Q: What does r²SCAN give for tetragonal F1 Li1 O4 V4 (I4/mmm)?
A: The ΔH_f is -2.34 eV atom⁻¹.

Task: estimate the r²SCAN result for tetragonal As1 Li2 Na1 O4 (I-42m).
Answer: ΔH_f -2.02 eV atom⁻¹

Task: estimate the PBE result for EuMgIn3 (I-4m2).
Answer: ΔH_f -0.31 eV atom⁻¹

Q: What does r²SCAN give for orthorhombic Ca1 Gd1 O6 Ru2 (Pmn2_1)?
A: The ΔH_f is -2.23 eV atom⁻¹.

Q: What does r2SCAN+rVV10 give for BrCl (C2/m)?
A: The ΔH_f is -0.02 eV atom⁻¹.

Task: estimate the PBE0 result for Cs2AsF5 (I4mm).
Answer: ΔH_f -2.57 eV atom⁻¹

Q: What does r²SCAN give for tetragonal Ba1 Co4 La1 P4 (P4/mmm)?
A: The ΔH_f is -0.93 eV atom⁻¹.

Task: estimate the r²SCAN result for orthorhombic S3 Y2 (Fddd).
Answer: ΔH_f -2.40 eV atom⁻¹
In the lab, S3 Y2 (P21/m) shows a formation enthalpy of -1180 kJ/mol (298 K).

Task: estimate the r2SCAN+U result for SrCrSi2O6 (P4/m).
Answer: ΔH_f -2.95 eV atom⁻¹

Q: What does r²SCAN give for NaCl-type ThAs?
A: The ΔH_f is -1.60 eV atom⁻¹.

Q: What does r2SCAN+rVV10 give for monoclinic Mo1 O2 Rb2 S2 (C2/c)?
A: The ΔH_f is -1.73 eV atom⁻¹.

Q: What does r²SCAN give for tetragonal Lu1 Rh1 Zn1 Zr1 (P4/nmm)?
A: The ΔH_f is -0.60 eV atom⁻¹.